- C₁₈H₁₀S₄ in P1̄, No. 2: SCC-DFTB+LJ (tight binding) (remark: doubtful) m_e* 1.81 m0
- Au₂InBi in Pmmm, No. 47: PET-OMat-S (machine-learned potential) lowest zone-centre optic mode frequency (negative when imaginary) 22.78 1/cm
- Rh₂Al₃ in P3̄m1, No. 164: HSE density of states within about 0.2 eV of the Fermi energy 0.486 states/eV per atom, G_Hill 52.03 GPa, E_VRH 141.1 GPa, elastic stiffness coefficient c11 244.4 GPa, elastic stiffness coefficient c12 121.6 GPa, elastic stiffness coefficient c13 113.1 GPa
- Sr4ZnCdPb4O2S12 in P-4: HSE E_form -1.1 eV per atom
- Sn₃PtS₇Te in R3m, No. 160: r²SCAN E_form -0.4 eV per atom
- HfPd₅Al₄ in P4/mmm, No. 123: HSE03 volume 15 Å³ per atom
- GaAl₃BN₅ in R3m, No. 160, using the InAl₃BN₅ cell parameters: TASK m_e* 0.40 m0
- PuBr3, sheet: PET-OMat-S (machine-learned potential) lowest zone-centre optic mode frequency (negative when imaginary) 38.84 1/cm